First-principles data

monoclinic ZrO2 (space group P21/c), Ga on Zr's site next to Ga on Zr's site, charge -1, spin 1/2, about C1 symmetry, nucleus: O with 1 Ga at 1.91 Å and 2 Zr at 2.10 to 2.13 Å, 2.77 Å from the atom with the most spin / HSE06 (remark: this charge is never the stable one) / isotropic ¹⁷O HFCC -3.19 MHz / ¹⁷O dipolar hyperfine coupling T (A∥ = a_iso + 2T) -3.40 MHz / electric quadrupole interaction constant eQV_zz/h of O-17 -3.48 MHz / quadrupole asymmetry parameter 0.68 / spin density integrated over the atom's Voronoi cell 0.016 electrons / atomic s spin population ρs (PAW sphere) 0.001 electrons
alpha-Al2O3 (space group R-3c), Cr on Al's site, charge -2, spin 5/2, about C3 symmetry, nucleus: O with 4 Al at 1.86 to 1.98 Å, 2.99 Å from the atom with the most spin, mean of 3 alike / PBEsol on HSE06 geometries / isotropic ¹⁷O HFCC -6.06 MHz / ¹⁷O dipolar hyperfine coupling T (A∥ = a_iso + 2T) -0.74 MHz / electric quadrupole interaction constant eQV_zz/h of O-17 2.11 MHz / spin density integrated over the atom's Voronoi cell 0.035 electrons